| formula | symmetry | theory | cell volume per atom [Å^3/atom] |
|---|---|---|---|
| BaIrP | P213 | r2SCAN meta-GGA | 22.9 |